[DFT-r2SCAN] K4BaH6 in Cmcm: energy offset between the first and second valence bands = 0.00 eV